Calculated properties

dissociative electron capture by Ni(CO)(PF3) in the gas phase giving Ni(CO) + PF3⁻ / B2GP-PLYP-D3(BJ)//ωB97X-D3(BJ) (remark: not checked against measurements) / thermodynamic threshold energy at 0 K 2.11 eV
the gas-phase dissociative ionization e⁻ + IrCp(C2H4)(CO) → IrCp(CO)⁺ + C2H4 + 2 e⁻ / ωB97M-V//ωB97X-D3(BJ) (remark: not checked against measurements) / thermodynamic threshold energy at 0 K 9.46 eV
the gas-phase dissociative electron attachment e⁻ + SiF(SH) → SiF⁻ + SH / B2GP-PLYP-D3(BJ)//ωB97X-D3(BJ) (remark: not checked against measurements) / thermodynamic threshold energy at 0 K 2.91 eV
MoOCl⁻ + NH2 channel of dissociative attachment to MoOCl(NH2) in the gas phase / ωB97M-V//ωB97X-D3(BJ) (remark: not checked against measurements; a ground state's spin is unsure) / thermodynamic threshold energy at 0 K 2.20 eV
gas-phase dissociative electron attachment e⁻ + SbH2(SiMe3) → SbH(SiMe3)⁻ + H / ωB97M-V//ωB97X-D3(BJ) (remark: not checked against measurements) / thermodynamic threshold energy at 0 K 1.23 eV
BCl(NH3)⁺ + Cl + 2e⁻ channel in electron ionization of gaseous BCl2(NH3) / r2SCAN-D4//ωB97X-D3(BJ) (remark: not checked against measurements) / thermodynamic threshold energy at 0 K 10.93 eV
TaI2⁻ + O dissociation channel of electron attachment to an isolated TaOI2 molecule / CCSD(T)//ωB97X-D3(BJ) (remark: not checked against measurements; a ground state's spin is unsure) / thermodynamic threshold energy at 0 K 6.33 eV
the gas-phase dissociative electron attachment e⁻ + Co(CO)2(NO)(CNMe) → Co(CO)2(CNMe) + NO⁻, CNMe: methyl isocyanide / ωB97M-V//ωB97X-D3(BJ) (remark: not checked against measurements; spin-contaminated) / thermodynamic threshold energy at 0 K 1.53 eV